{"formula": "delta-Pd2Al3", "sg": "P-3m1", "xc": "r2SCAN", "unscreened plasma energy of the conduction electrons [eV]": 5.91, "smallest eigenvalue of the unscreened plasma frequency tensor [eV]": 5.05, "lowest-energy plasmon [eV]": 16.89, "localised surface plasmon Q factor (−ε_1/ε_2) for 633 nm light": 0.06, "solar absorptivity of the opaque material [%]": 43, "light transmittance τ_v of a 10 nm layer [%]": 32}
{"formula": "Au3Ba4Mg", "sg": "No. 25", "xc": "r2SCAN", "unscreened plasma energy of the conduction electrons [eV]": 2.93, "smallest eigenvalue of the unscreened plasma frequency tensor [eV]": 2.10, "lowest-energy plasmon [eV]": 7.40, "localised surface plasmon Q factor (−ε_1/ε_2) for 633 nm light": 0.84, "solar absorptivity of the opaque material [%]": 41, "light transmittance τ_v of a 10 nm layer [%]": 54}